Simulation summary

Q: What does DFT-r2SCAN give for a (010)-oriented Hf₇Cu₁₀ surface (Cmce)?
A: The γ_surf is 2.07 J/m^2.

Task: estimate the DFT-r2SCAN result for a (01-12)-oriented LaBiAl₂O₆ surface (R3).
Answer: γ_surf 1.32 J/m^2

Task: estimate the r²SCAN+rVV10 result for a (21-30)-oriented ordered InSb₀.₁₂₅P₀.₈₇₅ surface (P3m1).
Answer: γ_surf 0.71 J/m^2

Task: estimate the r²SCAN+rVV10 result for a (112)-oriented Rb₁₆PdGe₇Cl₄₆ surface (I4/mmm).
Answer: γ_surf 0.22 J/m^2

Task: estimate the r²SCAN+rVV10 result for a (531)-oriented NF₃ surface (Fd-3) (remark: perhaps lowered by a distortion).
Answer: γ_surf 0.04 J/m^2

Q: What does DFT-r2SCAN give for a (11-20)-oriented WH₂ surface (P6₃mc)?
A: The γ_surf is 0.77 J/m^2.

Task: estimate the r²SCAN+rVV10 result for a (011)-oriented ZnGaNOF₆ surface (Pnma) (remark: perhaps lowered by a distortion).
Answer: γ_surf 0.50 J/m^2

Q: What does DFT-r2SCAN give for a (310)-oriented Sc₃SnB surface (Pm-3m)?
A: The γ_surf is 1.69 J/m^2.